Simulation summary

We ran GGA-PBE on Ir2Pd (I4/mmm) (-2% uniaxial strain along [001]) and found that its lattice constant a is 2.773 Å, its lattice constant c is 11.46 Å, its density is 18.50 g/cm³, its mean distance to the nearest neighbour is 2.693 Å, its shortest distance from Ir to its first shell of neighbours is 2.652 Å and its longest distance from Ir to its first shell of neighbours is 2.780 Å.
When ordered MoS1.25Se0.75 (P3m1, #156) ((0001) plane strained biaxially by -1.2%) is calculated with PBE+D3(BJ), the lattice constant a is 3.157 Å, the lattice constant c is 24.75 Å, the density is 6.070 g/cm³, the mean distance to the nearest neighbour is 2.425 Å, the shortest distance from Se to its first shell of neighbours is 2.514 Å and the longest distance from Se to its first shell of neighbours is 2.515 Å.
We ran GGA-PBEsol on CuRu4Ta2Ti3 (P4mm, #99) ((001) plane strained biaxially by +1.6%) and found that its lattice constant a is 3.104 Å, its lattice constant c is 15.38 Å, its density is 10.91 g/cm³, its mean distance to the nearest neighbour is 2.659 Å, its shortest distance from Ru to its first shell of neighbours is 2.635 Å and its longest distance from Ru to its first shell of neighbours is 3.341 Å.
We ran GGA-PBEsol on an ultrathin sheet of BSb and found that its lattice constant a is 3.701 Å, its mean distance to the nearest neighbour is 2.137 Å, its height between the outermost atoms is 0.000 Å, its shortest distance from Sb to its first shell of neighbours is 2.137 Å and its longest distance from Sb to its first shell of neighbours is 2.137 Å.